- alpha-AlF3, C_i: DFT-r2SCAN minimum C–F interatomic distance in charge state +2 1.35 Å, minimum C–F interatomic distance in charge state +1 1.23 Å, minimum C–F interatomic distance in charge state 0 1.31 Å, minimum C–F interatomic distance in charge state -1 1.42 Å, minimum C–F interatomic distance in charge state -2 1.70 Å
- fluorite CaF2, C_Ca: DD-RSH-CAM (remark: this charge state isn't settled) minimum C–F interatomic distance in charge state +2 1.27 Å, magnitude of the C displacement from its lattice site for defect charge +2 0.77 Å, minimum C–F interatomic distance in charge state 0 1.28 Å, magnitude of the C displacement from its lattice site for defect charge 0 1.26 Å, minimum C–F interatomic distance in charge state -1 1.27 Å, magnitude of the C displacement from its lattice site for defect charge -1 1.47 Å
- rutile MgF2, C_F: DFT-HSE06 (remark: this charge state isn't settled) minimum C–F interatomic distance in charge state +5 1.28 Å, magnitude of the C displacement from its lattice site for defect charge +5 1.97 Å, minimum C–F interatomic distance in charge state +3 1.29 Å, magnitude of the C displacement from its lattice site for defect charge +3 1.44 Å, minimum C–F interatomic distance in charge state +2 1.43 Å, magnitude of the C displacement from its lattice site for defect charge +2 1.63 Å